| Crystal | Symmetry | Case | Method | Remark | Substitution energy [eV] |
|---|---|---|---|---|---|
| Hf3CN2 | P-3m1 | B-on-N substitution, site fraction 1/8 | r2SCAN meta-GGA | doubtful | 2.33 |
| MgCdZn2O4 | Pmm2 | Ga substituting for Cd, under -3% of biaxial strain in the (100) plane ({100} on the underlying tetragonal axes), 1 in 4 | AM05 | - | -1.71 |
| Al2NP | C222 | Se-on-P substitution, (110) biaxial strain ε∥ = +0.8% (ordered-cell indexing), 1 of 8 sublattice sites | PBE+D3(BJ) | doubtful: it includes the strain energy of another functional's geometry | -0.49 |
| GeSi3 | P-4m2 | As-on-Ge substitution, site fraction 1/8 | PET-MAD-S 1.6 (machine-learned potential) | - | 0.14 |
| MgZn2O3 | P3m1 | Ga substituting for Zn (site 1 of 2), 1 in 8 | DFT-LDA | doubtful: it includes the strain energy of another functional's geometry | -0.04 |
| TaWN2 | Pmm2 | Hf-on-Ta substitution, site fraction 1/8 | r2SCAN meta-GGA | doubtful: it includes the strain energy of another functional's geometry | -1.44 |
| CdHgTe2 | R3m | In-on-Hg substitution, site fraction 1/7 | r2SCAN meta-GGA | doubtful: it includes the strain energy of another functional's geometry | -0.10 |
| kyanite (Al2SiO5) | - | Cd-on-Al substitution (site 3 of 4), site fraction 1/8 | GGA-PBEsol | - | 7.71 |